With DFT (r2SCAN), we obtain for Be2O8Si3 [C2] (temperature: 300) a max. principal κL (300 K, BTE, r2SCAN) of 17.70 W/(m·K), a r2SCAN-BTE orientationally averaged lattice thermal conductivity at 300 K in the isotopically pure limit of 14.63 W/(m·K), a r2SCAN BTE 4ph share of heat-carrying phonon scattering at T = 300 K of 12.0 %, a phonon MFP at 50% of cumulative κL at 300 K from the Boltzmann transport equation with r2SCAN of 134.5 nm, a κph,a (300 K, r2SCAN BTE) of 14.45 W/(m·K) and a BTE-calculated b-direction phonon thermal conductivity κph at 300 K in r2SCAN of 17.70 W/(m·K). With r2SCAN+rVV10, we obtain for AsAuTe [C2/c] a ΔEf of -0.05 eV/atom.